DFT results

AM05 run on CsK3Mg2Pb2 (Pm, no. 6), substitutional thallium on the lead site (Tl(Pb)) (7-fold site), 25% Tl doping finished: calculated gap between filled and empty levels = 0.000 eV
PBEsol run on ZrIrSi, (100) slab, ca. 13 Å thick, outermost silicon exchanged for germanium finished: mean distance to the nearest neighbour = 2.522 Å, height between the outermost atoms = 13.03 Å, distance from a replaced site to the nearest atom of the rest of the film = 2.402 Å
r2SCAN run on Hf3Ni2Zn9 (Immm) finished: lattice constant a = 4.167 Å, lattice constant b = 9.141 Å, lattice constant c = 10.95 Å, density = 9.882 g/cm³, mean distance to the nearest neighbour = 2.514 Å, shortest distance between two atoms = 2.444 Å
r2SCAN run on SiO2 (P-1, no. 2), substitutional magnesium on the silicon site (Mg(Si)) (site 2 of 2), substitution level 1/12 finished: mean distance from the doped site to its 4 nearest neighbours = 1.897 Å, change in volume per atom = 5.300 %